Calculated properties

crystal & space group & system & method & static dielectric constant \\
\hline
ordered LiMg0.5Hg0.5F3 & R3 & - & r2SCAN & 8.8 \\
ZrGe2O6 & P-31m & +6.75% shear strain between [11-20] and [0001] & r2SCAN & 25.1 \\
sodium gallium selenide NaGaSe2 & I4/mcm & - & PBEsol & 14.1 \\
ThSeF2 & Pmmn & - & PBEsol & 21.0 \\
LiAsCO & Cmcm & - & r2SCAN+D3(BJ) & 10.4 \\
BaMgSbF & P4/nmm & - & r2SCAN & 14.2 \\
scandium bromide ScBr3 & Pm-3m & - & PBEsol & 32.8 \\
magnesium silver indium selenide Mg2AgInSe4 & I-42m & -0.75% biaxial strain in the (100) plane & r2SCAN & 8.2 \\